Calculated properties

At the optB86b-vdW level, the (110) surface of Ba2SeTe (space group P4/mmm) (16.9 Å film) shows an electron affinity of 2.78 eV. At the rMS-RPBEl level, monoclinic Sn3Au3Ca (space group P21/m) (remark: doubtful: it includes the strain energy of another functional's geometry) shows a formation energy of -0.41 eV per atom. According to r2SCAN, a substitutional Sn impurity at the Sb site in triclinic Hf3Sb (space group P1) (1 out of 8) has a substitution energy of 0.59 eV. At the HSE06 level, Cd substituting for Pb (next to 2 S, 1 Se and 3 Te) in Pb8S3SeTe4 (space group R-3m) (1 in 16) shows a computed widest gap near the Fermi level of 1.005 eV and a computed gap between filled and empty levels of 1.005 eV. At the r2SCAN+rVV10 level, Zn substituting for Cr in Cr2Si2O7 (space group C2/m) (1 in 6) (remark: not the ground state) shows a computed widest gap near the Fermi level of 2.026 eV and a computed gap between filled and empty levels of 0.000 eV. At the r2SCAN level, monoclinic ordered Mg0.25Cd0.75Se0.25Te0.75 (space group Pm) shows a hole mass (harmonic mean over directions) of 0.273 m_e, a shear modulus (Hill average) of 14.33 GPa, a Young's modulus (Hill average) of 38.60 GPa, an energy of mixing from Cd4SeTe3 and Mg4SeTe3 in the Amm2 structure of 0.938 meV/atom, a Poisson's ratio (Hill average) of 0.347 and a longitudinal speed of sound in a polycrystal of 3.445 km/s. At the HSEsol level, a (101) slab of PdNb (roughly 9 Å in thickness, corresponding to a {111} face of the cubic parent) shows a work function of 4.70 eV. At the PBEsol+D3(BJ) level, the cubic lithium sulfide (110) surface (4.0 Å thin film) shows an electron affinity of 1.85 eV. According to PBEsol, the hexagonal Ga2Au2Sb (0001) surface (space group P63/mmc) (19.2 Å thin film) has a work function of 4.22 eV. At the PBEsol level, the neutral In self-interstitial in monoclinic In6Mg6Sr (space group C2/m) (supercell of 26 atoms) shows a density of states within about 0.4 eV of the Fermi level of 0.370 states/eV per atom. According to r2SCAN+SOC, a neutral La vacancy (next to 5 Ga and 2 Rh) in orthorhombic Ga3RhLa4 (space group Pmm2) (relative to the pure elements, supercell of 32 atoms) (remark: doubtful: it includes the strain energy of another functional's geometry) has a formation energy of 2.61 eV. At the r2SCAN level, the rhombohedral HgCaBr2 (11-20) surface (space group R-3m) (6.2 Å thin film) shows an electron affinity of 2.01 eV.